TiTa2Ge6 in C222 (+1.6% [001] uniaxial strain) was studied in r2SCAN, where its volume per atom equals 16 A^3/atom.
Within HSE06, YInPbCl6 in P312 is found to have a theoretical E_gap of 4.7 eV.
FeAg3 in Pm-3m was studied in WC (remark: not the ground state), where its net magnetic moment μ equals 0.7 μ_B/atom.
ordered Ge0.5Si3.5C in R3m (under biaxial strain of -1.5% in the (11-20) plane) was studied in PBEsol, where its volume per atom equals 16 A^3/atom.
Within PET-OMat-S (machine-learned potential), Mo3Rh in Pm-3n is found to have a compression modulus of 244 GPa.
Within r2SCAN+D4, Al2SeSCl2 in Pm is found to have a formation energy per atom of -1.4 eV per atom.
InYTe2 in P4/mmm was studied in PBEsol, where its formation energy per atom equals -0.8 eV per atom.
CrFeIr2 in Pmmm was studied in PBEsol (remark: doubtful: it relaxed to a cell whose proportions differ from the given one's by over 8%), where its compression modulus equals 278 GPa.
Within PBEsol, FeCo4Pd8 in C2/m (at 8 GPa) is found to have a cell length a of 8.302 angstrom, a b lattice parameter of 3.709 angstrom, a c of 10.84 angstrom, a density of 11.41 g/cm3, an average distance from each atom to its closest neighbor of 2.569 angstrom and a ⟨dNN⟩ (Pd site, 12-fold coordination) of 2.632 angstrom.
MgGeAs2 in P-4m2 was studied in MN12-SX, where its density of states within about 0.2 eV of the Fermi energy equals 0.041 states/eV per atom.
Experiment gives YSe (Fm-3m) a band gap of 0 eV (a metal, no gap). rock-salt YSe was studied in r2SCAN, where its theoretical E_gap equals 0.0 eV.
MgAu2SiTe4 in I-42m was studied in HSE06, where its formation energy per atom equals -0.3 eV per atom.